Computed values

At the HISS level, a neutral Pt monovacancy (site 1 of 4) in Pt₉Zn₂In (space group P4/mmm) (24-atom cell) shows a mean density of states in a window of roughly ±0.4 eV centred on EF of 0.573 states/eV per atom. According to DFT-PBEsol, WPt₅Zn₄(101) surface (space group P4/mmm) (5.5 Å film) has a work function of 4.9 eV.